Calculated properties

Crystal; Symmetry; System; observed; Theory; Remark; Result
CsTlCl3; Fm-3m; -; -; r2SCAN; -; "mass density 4.234 g/cm3; mean distance to the closest neighbouring atom 2.912 angstrom; unit-cell edge length a 11.16 angstrom; average distance from the Cl site to the atoms in its nearest-neighbour shell 2.606 angstrom"
HfZrO4; P-4m2; -; -; PBE; -; V/N 11.3 Å³/atom
NbGeSb; P4/nmm; +3% uniaxial strain along [110]; -; PBE; -; density of states within about 0.2 eV of the Fermi energy 0.288 states/eV per atom
NaLaMn2O6; P4/mmm; FM ordering; -; PBEsol; -; largest single-site spin moment (m_max) 2.627 Bohr magnetons
HfZr2S6; P-3m1; -; -; MACE-MPA-0 (machine-learned potential); -; "arithmetic mean of the Voigt and Reuss shear moduli 58.39 GPa; VRH Young's modulus 142.3 GPa; C11 271.7 GPa; C12 50.10 GPa; C13 8.07 GPa; C33 138.3 GPa"
BaMn2SbBi; P3m1; -; -; MACE-MPA-0 (machine-learned potential); -; "arithmetic mean of the Voigt and Reuss shear moduli 12.50 GPa; VRH Young's modulus 33.21 GPa; C11 47.87 GPa; C12 15.16 GPa; C13 26.40 GPa; C33 71.22 GPa"
Na6PBi; P-6m2; +0.75% biaxial strain in the (0001) plane; -; PBEsol; -; V/N 27.1 Å³/atom
YNbCoAu; Amm2; uniaxial [001] strain of +0.75%; -; SevenNet-l3i5 (machine-learned potential); -; "strain energy per atom 0.087 meV atom⁻¹; longitudinal stress in uniaxial tension (+) or compression (−) 0.187 GPa"
MgCaZnO3; P3m1; -; -; PBEsol; -; formation energy per atom -2.28 eV atom⁻¹
ordered Si0.5Ge2.5P4; Pm; -; -; HSE06; -; theoretical direct band gap 0.297 eV
As2Se3; C2/m; uniaxial [001] strain of -2%; unstrained As2Se3 (phase not stated): electron mass 0.36 m_e; PBE+D3(BJ); doubtful; electron band mass 0.13 m0
Ga4Sb3Bi; P-4m2; -; -; PBE+D4; -; lowest zone-center optical phonon frequency (negative if imaginary) -88.86 cm-1